| Crystal | Space group | Case | Method | Result |
|---|---|---|---|---|
| wurtzite aluminum nitride | P6$_3$mc | S-Mg pair ($\mathrm{S_{N}}$–$\mathrm{Mg_{Al}}$), spin-1/2 center with charge +1, near-Cs symmetry | PBEsol on HSE06 geometries | integrated spin density summed over all Al sites 0.02 electrons; integrated spin density summed over all Mg sites 0.02 electrons; integrated spin density summed over all N sites 0.90 electrons; integrated spin density summed over all S sites 0.06 electrons |
| corundum (aluminum oxide) | - | Re substitutional on Al ($\mathrm{Re_{Al}}$), charge state -1, total spin 1/2, approximate point group C1 | DD-PBE0 on HSE06 geometries | integrated spin density summed over all Al sites 0.02 electrons; integrated spin density summed over all O sites 0.19 electrons; integrated spin density summed over all Re sites 0.78 electrons |